{"compound": "Cs2NaCoF6", "space_group": "Fm-3m", "method": "DFT (PBEsol)", "remark": "doubtful", "mean distance from the Na site to its 6 nearest neighbours [Å]": 2.381}
{"compound": "Li5NaCl6", "space_group": "C2/m, monoclinic", "method": "DFT (LDA)", "mean distance from the Na site to its 6 nearest neighbours [Å]": 2.632}